Simulation summary

Ta3TiVC5 [I4mm], +1.5% uniaxial strain along [001]; MACE-MPA-0 (machine-learned potential); volume 10.7 Å3/atom
praseodymium tin germanide Pr₂SnGe₂ [P4/mbm]; DFT-PBEsol; volume 23.7 Å3/atom